DFT results

formula, symmetry, functional, remark, ΔH_f [eV/atom]
MnFe2Pd3Ni3, R32, AM05, doubtful: it includes the strain energy of another functional's geometry, 0.0